{"compound": "SiH(CH3)3(ads) → Si(CH3)3(ads) + H(ads) on Mo(110) at a Cl precoverage of 8.0 nm⁻²", "system": "supercell area of 1.12 nm²", "method": "RPBE//rev-vdW-DF2", "remark": "the layer rearranges into a higher form than its reference, and a lower one may exist; the reactant is unbound in this method, so this means little", "activation barrier from the adsorbed reactant [eV]": 1.65}